According to DFT-HSE06, BaSrCa4La2Ni2 [No. 139] has a density of states within about 0.4 eV of the Fermi energy of 0.714 states/eV per atom, a frequency of the highest optical mode at Γ in the computed cell of 178.8 cm^-1 and a mixing enthalpy with respect to P4/mmm SrCa2LaNi and P4/mmm BaCa2LaNi of 2.173 meV atom⁻¹.
According to DFT (LDA), HfNbO4 [No. 109] (remark: doubtful: it includes the strain energy of another functional's geometry) has a formation enthalpy of -3.33 eV atom⁻¹.
According to DFT-r2SCAN, scheelite-type BaMoO4 [No. 88] (+0.75% (001) biaxial strain) has a calculated smallest valence-to-conduction band gap at the same k-point of 4.489 eV. Experiment gives unstrained BaMoO4 (scheelite, I41/a) an optical gap of 4.3 eV (powder, solid-state synthesis at 900 C, crystallite size 154 nm, UV-Vis absorption).
According to TASK, SrS3 [No. 113] has a hole conductivity effective mass (directional harmonic mean) of 1.662 m_e.
At the DFT-HSE06 level, K2BaSrSb2 [No. 115] shows a wavenumber of the lowest-lying optical phonon at the Brillouin zone centre (negative if imaginary) of 63.85 cm^-1.
At the DFT-r2SCAN level, zinc-blende ZnS (under +1.5% shear between [110] and [001]) shows a Tr(κL)/3 at room temperature of 34.67 W/(m K) and an isotropic average of the lattice thermal conductivity tensor at room temperature in the absence of isotopic disorder of 39.05 W/(m K). Experimentally, unstrained ZnS (cubic, F-43m) has a thermal conductivity of 0.27 W/(cm K) (300 K).
According to DFT-PBEsol, Al6NP2As3 [No. 156] has an isotropic shear modulus μ (Hill approximation) of 24.15 GPa, a Young's modulus (Voigt–Reuss–Hill average) of 66.16 GPa, a second-order elastic constant C11 of 109.3 GPa, a second-order elastic constant C12 of 87.79 GPa, a second-order elastic constant C13 of 48.18 GPa and a second-order elastic constant C33 of 175.7 GPa.
According to DFT-r2SCAN, BeZnS2 [No. 26] has a formation enthalpy of -1.08 eV atom⁻¹.
At the optB88-vdW level, SrCd2F6 [P-31m] shows a mean atomic volume of 16.8 Å3/atom.
At the HISS level, Fr2MoOCl5 [I4mm] shows a wavenumber of the lowest-lying optical phonon at the Brillouin zone centre (negative if imaginary) of 22.58 cm^-1.
At the BEEF-vdW level, LaGaOSeS [P21/m] shows a mixing enthalpy with respect to Pbcm LaGaOS2 and Pbcm LaGaOSe2 of 8.121 meV atom⁻¹.
At the DFT-PBEsol level, SrMgAgSn2 [No. 119] (under uniaxial strain of +1.5% in the [001] direction) shows a density of states within about 0.2 eV of the Fermi energy of 0.224 states/eV per atom, an E_strained − E_unstrained of 1.371 meV atom⁻¹ and an axial stress under uniaxial loading (tensile positive) of 1.124 GPa.